formula; symmetry; theory; remark; ω_max(Γ) [cm^-1]
Zr2NbNi4Si4; Imm2; MACE-MPA-0 (machine-learned potential); without LO-TO splitting; 377